First-principles data

Task: estimate the r²SCAN result for ordered Sr0.5Ca0.5Ni5 (No. 47).
Answer: average Bader charge of Sr 1.29 e, average Bader charge of Ca 1.36 e and average Bader charge of Ni -0.27 e

Q: What does r²SCAN give for CsRbCN2 (Cm)?
A: The average Bader charge of Cs is 0.82 e, the average Bader charge of Rb is 0.85 e, the average Bader charge of C is 1.56 e and the average Bader charge of N is -1.62 e.

Q: What does r²SCAN give for Cl3La3O6U (No. 176)?
A: The average Bader charge of La is 2.20 e, the average Bader charge of U is 2.91 e, the average Bader charge of O is -1.21 e and the average Bader charge of Cl is -0.75 e.

Q: What does r²SCAN give for Ba2S6TiV (No. 12)?
A: The average Bader charge of Ba is 1.55 e, the average Bader charge of Ti is 1.84 e, the average Bader charge of V is 1.61 e and the average Bader charge of S is -1.09 e.

Q: What does r2SCAN+rVV10 give for H3ISi (No. 14)?
A: The average Bader charge of Si is 2.62 e, the average Bader charge of H is -0.67 e and the average Bader charge of I is -0.59 e.

Task: estimate the r²SCAN result for Ga2LaPt2 (No. 139).
Answer: average Bader charge of La 1.65 e, average Bader charge of Pt -1.07 e and average Bader charge of Ga 0.25 e

Task: estimate the r²SCAN result for AlAuN2Zr4 (No. 187).
Answer: average Bader charge of Zr 1.59 e, average Bader charge of Au -1.48 e, average Bader charge of Al -0.97 e and average Bader charge of N -1.96 e

Q: What does r2SCAN+rVV10 give for BiMgSbSr2 (No. 36)?
A: The average Bader charge of Sr is 1.40 e, the average Bader charge of Mg is 1.48 e, the average Bader charge of Bi is -2.09 e and the average Bader charge of Sb is -2.19 e.